Calculated properties

| Crystal | Space group | System | Method | Result |
|---|---|---|---|---|
| cubic RhRuTiHf | F4̄3m | Mössbauer hyperfine parameters of 99Ru | r²SCAN | Ru isomer shift relative to Ru metal -0.01 mm/s; electric quadrupole interaction parameter eQV_zz for ruthenium 0.00 mm/s |
| Hf2TiRu | P4/mmm | 99Ru Mössbauer spectrum | r²SCAN | Ru isomer shift relative to Ru metal -0.07 mm/s; electric quadrupole interaction parameter eQV_zz for ruthenium -0.33 mm/s; ruthenium electric field gradient (V_zz) -4.20 ×10²¹ V/m²; Ru-site field-gradient asymmetry parameter 0.00 |
| KRuF6 | R-3m | 99Ru Mössbauer spectrum | r²SCAN | Ru isomer shift relative to Ru metal 0.09 mm/s; electric quadrupole interaction parameter eQV_zz for ruthenium -0.05 mm/s; ruthenium electric field gradient (V_zz) -0.66 ×10²¹ V/m²; Ru-site field-gradient asymmetry parameter 0.01 |
| tetragonal Al₂Ru₂Sc | P4/mbm | Mössbauer hyperfine parameters of 99Ru | r²SCAN | Ru isomer shift relative to Ru metal -0.33 mm/s; electric quadrupole interaction parameter eQV_zz for ruthenium -0.85 mm/s; ruthenium electric field gradient (V_zz) -11.0 ×10²¹ V/m²; Ru-site field-gradient asymmetry parameter 0.00 |
| monoclinic RuHgBr₆ | C2/m | Mössbauer hyperfine parameters of 99Ru | r2SCAN+rVV10 | Ru isomer shift relative to Ru metal -0.46 mm/s; electric quadrupole interaction parameter eQV_zz for ruthenium 0.95 mm/s; ruthenium electric field gradient (V_zz) 12.2 ×10²¹ V/m²; Ru-site field-gradient asymmetry parameter 0.03 |
| orthorhombic Ga₄RuSr | Pmma | Mössbauer hyperfine parameters of 99Ru | r²SCAN | Ru isomer shift relative to Ru metal -0.35 mm/s; electric quadrupole interaction parameter eQV_zz for ruthenium 0.04 mm/s |
| monoclinic Ru₂Sr₂Si₂C | C2/m | Mössbauer hyperfine parameters of 99Ru | r²SCAN | Ru isomer shift relative to Ru metal -0.05 mm/s; electric quadrupole interaction parameter eQV_zz for ruthenium -0.14 mm/s; ruthenium electric field gradient (V_zz) -1.75 ×10²¹ V/m²; Ru-site field-gradient asymmetry parameter 0.90 |
| tetragonal PtPdRhRu | P4mm | Mössbauer hyperfine parameters of 99Ru | r²SCAN | Ru isomer shift relative to Ru metal -0.11 mm/s; electric quadrupole interaction parameter eQV_zz for ruthenium -0.12 mm/s; ruthenium electric field gradient (V_zz) -1.56 ×10²¹ V/m²; Ru-site field-gradient asymmetry parameter 0.00 |